{"formula": "MgZn2AsClI2", "sg": "Pm", "xc": "PBEsol+U", "calculated direct band gap [eV]": 1.676}